First-principles data

crystal	space group	functional	result
La2ZnS4	Pnma, No. 62	r2SCAN+rVV10	La 5d orbital occupancy per atom 1.7; La 4f orbital occupancy per atom 0.2; centroid of the occupied La 4f PDOS (E_VBM = 0) -0.80 eV; Zn 3d orbital occupancy per atom 10; centroid of the occupied Zn 3d PDOS (E_VBM = 0) -5.58 eV; S 3p orbital occupancy per atom 4.9
K3NpO2F5	I41/amd, No. 141	r2SCAN+U	magnetization M 0.1 μB per atom
NaEu2Te3	C2/c, No. 15	r2SCAN+rVV10	minimum Eu–Te interatomic distance 3.17 Å; minimum Na–Te interatomic distance 3.22 Å
Ti2ON2	P1, No. 1	DFT-r2SCAN	C45 3.1 GPa; C46 -1.2 GPa; C56 -0.9 GPa